Calculated properties

Calculations on Ti₈C₃N₄ in #12 with DFT (r2SCAN) yield a meta-GGA (r2SCAN) adsorption energy for *F of -1.946 eV.